Simulation summary

Compound & Symmetry & System & Functional & Result \\
\hline
monoclinic ScAlO3 & C2/m & (001)-plane biaxial strain: -2.25%, cell clamped out of plane & DFT-PBE & mean nearest-neighbour (NN) spacing 1.901 Å; shortest Al nearest-neighbour distance 1.782 Å; maximum first-shell bond length around aluminum 2.098 Å \\
PbO & - & two-dimensional (2D) nanosheet & DFT-PBE & mean nearest-neighbour (NN) spacing 2.348 Å; separation of the outermost nuclei along the surface normal 2.388 Å; length of lattice vector a 4.045 Å; mean distance between the lead site and the 4 closest atoms 2.348 Å \\
orthorhombic Pb3F5I & Cmc21 & strained +2.4% in shear between [010] and [100] & DFT-r2SCAN & mean nearest-neighbour (NN) spacing 2.489 Å; shortest Pb nearest-neighbour distance 2.312 Å; maximum first-shell bond length around lead 2.994 Å \\
monoclinic SiWO5 & Pm & (001)-plane biaxial strain: +1.5%, cell clamped out of plane & DFT-PBEsol & mean nearest-neighbour (NN) spacing 1.743 Å; shortest O nearest-neighbour distance 1.663 Å; maximum first-shell bond length around oxygen 1.891 Å \\
MoSe2 & - & two-dimensional (2D) nanosheet & DFT-r2SCAN & mean nearest-neighbour (NN) spacing 2.550 Å; separation of the outermost nuclei along the surface normal 3.384 Å; length of lattice vector a 3.303 Å; mean distance between the molybdenum site and the 6 closest atoms 2.550 Å \\
orthorhombic AlPb2TaO6 & Pmm2 & cell parameters taken from ScPb2TaO6 & DFT-r2SCAN & mean nearest-neighbour (NN) spacing 2.032 Å; mean distance between the aluminum site and the 6 closest atoms 2.068 Å \\
rhombohedral Cd4SSeTe2 & R3m & (0001)-plane biaxial strain: +4.5%, cell clamped out of plane & DFT-PBE & mean nearest-neighbour (NN) spacing 2.764 Å; shortest Te nearest-neighbour distance 2.893 Å; maximum first-shell bond length around tellurium 2.905 Å \\
orthorhombic SnSi3 & Fmm2 & cell parameters taken from GeSi3 & DFT-PBE & mean nearest-neighbour (NN) spacing 2.348 Å; mean distance between the tin site and the 4 closest atoms 2.511 Å \\